Task: estimate the ωB97X-D3(BJ) result for the product complex of the gas-phase protolysis Cu(iPr-amd) + CH3OH → Cu(CH3O) + HiPr-amd (singlet; HiPr-amd: N,N'-diisopropylacetamidine, iPr-amd: N,N'-diisopropylacetamidinate).
Answer: scissile Cu–N bond distance 1.91 Å, Mayer bond order (MBO) of the Cu–N bond cleaved during the reaction 0.60, scissile H–O bond distance 5.52 Å, Mayer bond order (MBO) of the H–O bond cleaved during the reaction 0.00, Cu–O distance (bond formed in the reaction) 1.81 Å and Mayer bond order of the Cu–O bond formed in the reaction 0.86

Task: estimate the ωB97X-D3(BJ) result for the gas-phase silylation Cu(Me-amd) + SiH4 → Cu(SiH3) + HMe-amd (HMe-amd: N,N'-dimethylacetamidine, Me-amd: N,N'-dimethylacetamidinate).
Answer: first reactant's reacting Cu–N bond length 2.03 Å, Mayer bond order in reactant 1 of the Cu–N bond involved in the reaction 0.94, Hirshfeld stockholder charge of the first reactant's copper atom 0.38 e, reacting H-Si bond distance in reactant 2 1.48 Å and MBO(H–Si) for the reacting bond in the second reactant 0.96

Q: What does ωB97X-D3(BJ) give for the product complex of the gas-phase protolysis Cu(Me-amd) + HCl → CuCl + HMe-amd (singlet; HMe-amd: N,N'-dimethylacetamidine, Me-amd: N,N'-dimethylacetamidinate)?
A: The scissile Cu–N bond distance is 1.92 Å, the Mayer bond order (MBO) of the Cu–N bond cleaved during the reaction is 0.58, the scissile H–Cl bond distance is 5.91 Å, the Mayer bond order (MBO) of the H–Cl bond cleaved during the reaction is 0.00, the Cu–Cl distance (bond formed in the reaction) is 2.11 Å and the Mayer bond order of the Cu–Cl bond formed in the reaction is 0.94.

Task: estimate the PBE0-D3(BJ) result for gaseous Cu(nacnac)(CNMe) (CNMe: methyl isocyanide, nacnac: N,N'-dimethyl-2,4-pentanediiminato).
Answer: r(Cu-N) between the central atom and the ligand 1.932 Å, r(Cu-C) between the central atom and the ligand 1.796 Å, IAO partial charge of the central Cu atom 0.78 e and q(Cu) of the central atom from Bader analysis 0.66 e

Q: What does ωB97X-D3(BJ) give for gaseous Cu(NMe2)2 (name: bis(dimethylamido)copper)?
A: The distance from central Cu to ligand N is 1.784 Å and the θ_N-Cu-N is 180 degrees.

Q: What does ωB97X-D3(BJ) give for the reactant complex of the gas-phase silylation Cu(Me-amd) + Si2H6 → Cu(SiH3) + SiH3N(C(CH3)(NCH3))(CH3) (singlet; Me-amd: N,N'-dimethylacetamidinate)?
A: The scissile Cu–N bond distance is 1.99 Å, the Mayer bond order (MBO) of the Cu–N bond cleaved during the reaction is 1.06, the bond length d_Si–Si of the cleaving bond is 2.67 Å, the Mayer bond index of the scissile Si–Si bond is 0.40, the Cu–Si distance (bond formed in the reaction) is 2.27 Å and the Mayer bond order of the Cu–Si bond formed in the reaction is 0.67.

Q: What does ωB97X-D3(BJ) give for an intermediate of the gas-phase ligand exchange Cu(Me-amd) + AlCl3 → CuCl + Al(Me-amd)Cl2 (singlet, with both the old and the new bonds; Me-amd: N,N'-dimethylacetamidinate)?
A: The scissile Cu–N bond distance is 1.91 Å, the Mayer bond order (MBO) of the Cu–N bond cleaved during the reaction is 0.62, the scissile Al–Cl bond distance is 2.26 Å, the Mayer bond order (MBO) of the Al–Cl bond cleaved during the reaction is 0.71, the Cu–Cl distance (bond formed in the reaction) is 2.21 Å and the Mayer bond order of the Cu–Cl bond formed in the reaction is 0.60.

Q: What does ωB97X-D3(BJ) give for gaseous Cu(NHMe) (name: (methylamido)copper)?
A: The Cu–N distance is 1.829 Å.